DFT results

| Crystal | Symmetry | System | Method | Remark | Result |
|---|---|---|---|---|---|
| K2P3 | Fddd | neutral P vacancy (site 1 of 2), 40-atom cell | r²SCAN | - | M_tot per cell 1 μ_B; maximum local spin moment 0.169 μ_B |
| Fe3Si | Fm-3m | Pt_Fe (next to 4 Fe and 4 Si), 1 of 24 replaced | MACE-MPA-0 (machine-learned potential) | - | energy of substitution 0.01 eV |
| Ru5Sn7 | I4mm | Bi substituting for Sn (site 3 of 3), 14.3% Bi | r²SCAN | doubtful: the average over energy may be far from the value at the Fermi level itself, and can even change the other way | electronic DOS in a window of about ±0.4 eV centered on the Fermi energy 0.655 states/eV per atom |
| Al2Pd | Fm-3m | Zr_Al, 1 of 16 replaced | r2SCAN-L | - | energy of substitution 0.75 eV |
| PdSc6Si2 | P31m | Bi_Si, 1 of 6 replaced | optB88-vdW | doubtful: the cells may differ in a second way, such as a distortion that only some of them made, so their differences needn't come from the stated change | electronic DOS in a window of about ±0.4 eV centered on the Fermi energy 1.234 states/eV per atom |
| NbNiO4 | I4_1md | V_O^{0} (next to 1 Nb and 2 Ni), calculated in a cell of 36 atoms | LC-ωPBE | doubtful: the run may have ended in a false, metastable or unconverged electronic or spin state | theoretical widest band gap in the vicinity of the Fermi level 1.364 eV; theoretical occupied-unoccupied gap 0.000 eV; maximum local spin moment 1.645 μ_B |
| HfSb2 | P4/nmm | - | HSE12s+SOC | - | theoretical band gap 0.00 eV |
| Ti3FeS6 | P-31c | neutral Ti interstitial, 40-atom cell, from the pure elements | r2SCAN-L | doubtful: it includes the strain energy of another functional's geometry | ΔEf -2.04 eV |